Computed values

| compound | space group | functional | optical reflectivity R at 450 nm [%] | optical reflectivity R at 550 nm [%] | optical reflectivity R at 633 nm [%] | optical reflectivity R at 650 nm [%] |
|---|---|---|---|---|---|---|
| palladium gallium boride (Pd6Ga2B) | Fm-3m | r²SCAN | 54 | 67 | 70 | 69 |